DFT results

[r2SCAN] Fe2GaB2 (space group Cmmm): lowest optical-branch frequency at the BZ center (negative for an imaginary mode) = 150.5 cm-1
[MACE-MPA-0 (machine-learned potential)] tetragonal TiAu4 (space group I4/m, tetragonal), -0.75% uniaxial strain along [100]: V/N = 17.4 Å3/atom
[SevenNet-0 (machine-learned potential)] Pb5Se4Te (space group R-3m), -1% biaxial strain in the (0001) plane: E_strain = 0.880 meV/atom, average in-plane stress (σ_xx + σ_yy)/2 (tensile > 0) = -0.455 GPa
[Stillinger-Weber (force field)] rhombohedral ordered Cd0.6Zn0.4Te (space group R3m, rhombohedral): V/N = 31.6 Å3/atom
[GW (G0W0@r2SCAN)] tetragonal barium orthosilicate (space group I4/mmm, tetragonal): calculated bandgap energy = 4.52 eV
[MN15-L] tetragonal WPd3 (space group I4/mmm, tetragonal): electronic density of states near the Fermi level (within about 0.2 eV) = 0.643 states/eV per atom, ⟨v_F⟩ = 4.124 10⁵ m/s
[PBEsol] CaCdGe (space group P4/nmm): V/N = 23.0 Å3/atom
[PBEsol] tetragonal CdIrZn2 (space group I-4m2, tetragonal): C13 = 114.9 GPa, C33 = 222.8 GPa, C44 = 56.98 GPa, free-carrier plasma energy averaged over all directions = 5.143 eV, in-plane Drude plasma frequency = 5.204 eV, c-axis Drude plasma frequency = 5.017 eV
[r2SCAN] monoclinic YSc2In2N5 (space group C2/m, monoclinic): average electron effective mass = 0.52 m_0
[PBEsol] orthorhombic Ta2Ru2CN3 (space group Pmm2, orthorhombic) (remark: without LO-TO splitting): top zone-centre optical mode = 658 cm-1
[HSEsol+SOC] monoclinic ordered Y2Hf0.5Zr0.5N3 (space group C2/m, monoclinic), -2.4% biaxial strain in the (001) plane: V/N = 12.7 Å3/atom
[LAK] cubic ordered Ba0.5Sr0.25Ca0.25 (space group F-43m, cubic): electronic density of states near the Fermi level (within about 0.2 eV) = 1.307 states/eV per atom